Calculations on EuPt3Cu2 [P6/mmm] with DFT (r2SCAN) yield a theoretical bandgap of 0.00 eV.

Calculations on ordered W0.5Mo0.5F3 [P4/mmm] with r2SCANh yield a theoretical bandgap of 2.72 eV.